Simulation summary

We ran DFT-r2SCAN on the (12-32) surface plane of rhombohedral PtSi₆₄ (space group R-3m, no. 166) and found that its work function is 4.95 eV.
When the (100) surface plane of orthorhombic GdPd₂Ga (space group Pnma, no. 62) is calculated with DFT-r2SCAN, the work function is 2.84 eV.
We ran DFT-r2SCAN on the (012) surface plane of orthorhombic UWC₂ (space group Pnma, no. 62) and found that its work function is 2.93 eV.
When the (0001) surface plane of rhombohedral La₂Ir₇ (space group R-3m, no. 166) is calculated with DFT-r2SCAN, the work function is 2.69 eV.
When the (010) surface of TiCu4 (space group Pnma) is calculated with DFT-r2SCAN, the work function is 4.65 eV.
We ran DFT-r2SCAN on the (11-23) surface plane of rhombohedral Zr₃N (space group R-3c, no. 167) and found that its work function is 3.74 eV.
We ran r2SCAN+rVV10 on the (10-10) surface plane of rhombohedral PdAl (space group R-3, no. 148) and found that its work function is 4.64 eV.
We ran r2SCAN+rVV10 on the (10-11) surface plane of hexagonal Mg₄NiRh (space group P6₂22, no. 180) (non-spin-polarized) and found that its work function is 3.69 eV.
We ran RPBE on the (105) surface plane of tetragonal CePt₂In₆Sn (space group I4/mmm, no. 139) and found that its work function is 3.70 eV.
When the (11-1) surface plane of monoclinic Pt₅B₂ (space group C2/c, no. 15) is calculated with r2SCAN+rVV10, the work function is 5.47 eV.
We ran r2SCAN+rVV10 on the (201) surface plane of monoclinic Zr₂₄P₈H (space group P2, no. 3) and found that its work function is 3.58 eV.
We ran DFT-r2SCAN on the (101) surface plane of tetragonal ThPt₂Al₂ (space group P4/nmm, no. 129) and found that its work function is 3.50 eV.
When the (0001) surface plane of trigonal Zr₂O (space group P-3m1, no. 164) is calculated with DFT-r2SCAN, the work function is 4.01 eV.
When the (110) surface plane of cubic ScCo₃C (space group Pm-3m, no. 221) is calculated with r2SCAN+rVV10, the work function is 4.21 eV.
We ran DFT-r2SCAN on the (0001) surface plane of trigonal Co₂Ga₃ (space group P-3m1, no. 164) and found that its work function is 4.73 eV.
We ran DFT-r2SCAN on the (210) surface plane of tetragonal Ti₆CN₂ (space group P4₂/mnm, no. 136) and found that its work function is 3.86 eV.
When the (01-15) surface plane of rhombohedral MnPd₄Al₃ (space group R-3m, no. 166) is calculated with DFT-r2SCAN, the work function is 4.41 eV.
When the (010) surface plane of orthorhombic TiTe₅ (space group Cmcm, no. 63) is calculated with DFT (LDA), the work function is 4.66 eV.
When the (102) surface of FeCoSi2 (space group P21) is calculated with DFT-r2SCAN, the work function is 4.63 eV.
We ran DFT-r2SCAN on the (01-14) surface plane of trigonal Mn₅Co₆Ge (space group P-3m1, no. 164) and found that its work function is 4.42 eV.
When the (111) surface plane of tetragonal CaPd₄Sb₂ (space group P4₂/mnm, no. 136) is calculated with DFT-r2SCAN, the work function is 4.06 eV.
We ran r2SCAN+rVV10 on the (11-20) surface plane of hexagonal MoTe (space group P6₃/m, no. 176) and found that its work function is 5.10 eV.
We ran DFT-PBEsol on the (100) surface plane of tetragonal V₅Se₄ (space group I4/m, no. 87) and found that its work function is 4.15 eV.
When the (10-10) surface of Zr2Ni3Si (space group P63/mmc) (no spin) is calculated with DFT-PBEsol, the work function is 3.76 eV.